According to DFT-r2SCAN, Y$_4$IrIn [F$\bar{4}$3m] has a net magnetic moment of 0.04 μB per atom.